First-principles data

A Ga atom (bonded to 5 O; 3.79 Å from the defect) at interstitial H (charge -1; as H on metal; nearest metals Ga at 1.6 Å, Ga at 2.8 Å, Ga at 2.9 Å, Ga at 3.0 Å and Ga at 3.2 Å) in amorphous form of Ga2O3 was studied in HSE06 on r2SCAN geometries (remark: such values missed their lab check; a learned potential made the glass; usually not the lowest form at this charge), where its ⁷¹Ga quadrupole coupling constant (C_Q) equals -13.6 MHz.
A Ga atom (bonded to 6 O; to 5 O without the defect; 2.99 Å from the defect) at an O vacancy (charge 0; the missing O was bonded to 1 In and 2 Ga; nearest metals Ga at 1.6 Å, In at 1.7 Å, Ga at 1.9 Å, Ga at 3.0 Å and Ga at 3.4 Å) in amorphous indium-gallium oxide (1:2 In:Ga) was studied in HSE06 on r2SCAN geometries (remark: such values missed their lab check; a learned potential made the glass), where its ⁷¹Ga quadrupole coupling constant (C_Q) equals 20.0 MHz.